DFT results

amorphous InGaZnO4 (cooled at 270 K/ps), O atom (bonded to 2 In and 2 Ga; 3.47 Å from the defect) at interstitial H (charge -1; as a hydroxyl; nearest metals Ga at 2.4 Å, In at 2.6 Å, In at 2.6 Å, Zn at 3.0 Å and Ga at 3.2 Å) | r2SCAN (remark: not checked against measurements; a learned potential made the glass; it may ionize in a larger cell; metals trap two of the electrons, and in HSE06 such forms are almost never as stable as charge +1; includes a lasting rearrangement of the glass; without the cell's charged background, about 0.2 eV higher per unit of positive charge; with the core hole its sign may differ) | initial-state ΔBE(O 1s) vs. the O mean in the defect-free film -0.12 eV | initial-state contribution to the O 1s binding energy shift, referenced to the same atom with no defect present 0.06 eV